Calculated properties

With vdW-DF3-opt2, we obtain for the (010) surface of ZrTiTe3 [P21/m] (7.6 Å thick) an ionization energy of 4.82 eV.

With DFT-HSE06, we obtain for a (100) film of AgZnVO4 (about 8 Å thick, with sulfur in place of the outermost oxygen) an ionization energy of 7.13 eV.

With DFT-HSE06, we obtain for a (010) film of ScBiS2 (~7 Å slab cut parallel to the {11-20} planes of the hexagonal parent structure) an ionization energy of 4.23 eV.

With GAM, we obtain for a (010) film of BeHg4Te5 (roughly 9 angstroms thick, using the ordered phase's crystallographic axes) an ionization energy of 4.85 eV.

With DFT (LDA), we obtain for the (11-20) surface of GaB2P2Sb [P3m1] (7.2 Å thick) an ionization energy of 5.13 eV.

With DFT-PBEsol, we obtain for a sheet of WMoTe4 an ionization energy of 4.84 eV.

Calculations on the (010) surface of HgZn2O3 [Fdd2] (15.3 Å thick) with r2SCAN+SOC yield an ionization energy of 5.70 eV.

Calculations on the (100) surface of Sn5SSe4 [C2/m] (12.1 Å thick) with DFT (LDA) yield an ionization energy of 4.98 eV.

With MVS, we obtain for the (100) surface of CuIrS2 [P2/m] (11.8 Å thick) an ionization energy of 3.92 eV.

Calculations on a sheet of Hf2Pt2S3Se5 [Cm] (1L) with HSE06+D3 (remark: doubtful) yield an ionization energy of 6.08 eV.

With PBEsol+D3, we obtain for a sheet of In4Al3GaS6Se2 (remark: doubtful) an ionization energy of 6.22 eV.

With r2SCAN+rVV10, we obtain for the (100) surface of Rb2NiCl5 [I4mm] (14.1 Å thick) an ionization energy of 6.82 eV.

With HSEsol, we obtain for the (010) surface of GaAl2PSb2 [Cm] (8.4 Å thick) an ionization energy of 5.47 eV.

Calculations on the (010) surface of LiFeAl2O6 [C2/m] (16.8 Å thick) with r2SCAN+rVV10 (remark: not the ground state) yield an ionization energy of 6.58 eV.

Calculations on the (001) surface of RbBeF3 [P212121] (6.3 Å thick) with HSEsol yield an ionization energy of 8.83 eV.

Calculations on a sheet of Sb2S3 [P21/m] (1L) with r2SCAN+rVV10 yield an ionization energy of 5.24 eV.

Calculations on the (100) surface of CsBeF3 [P212121] (7.2 Å thick) with DFT-PBEsol yield an ionization energy of 7.12 eV.

With DFT-HSE06, we obtain for the (001) surface of KGaSe2 [C2/c] (10.7 Å thick) an ionization energy of 5.96 eV.

Calculations on the (100) surface of NaAg2Cl3 [I4/mmm] (5.8 Å thick) with AM05 yield an ionization energy of 5.02 eV.

Calculations on the (100) surface of KCaAs [P4/nmm] (5.1 Å thick) with r2SCAN+D3(BJ) yield an ionization energy of 2.57 eV.

Calculations on the (11-20) surface of In2Ga2P3As [P3m1] (10.1 Å thick) with DFT-PBEsol yield an ionization energy of 5.15 eV.

With HSE12, we obtain for the (110) surface of Al2PSb [I-42d] (4.1 Å thick) an ionization energy of 6.15 eV.

With DFT (LDA), we obtain for a sheet of Cu2SnBr6 an ionization energy of 6.20 eV.

Calculations on the (11-20) surface of Ba2Zn2SiSn [P-6m2] (9.0 Å thick) with DFT (LDA) yield an ionization energy of 2.81 eV.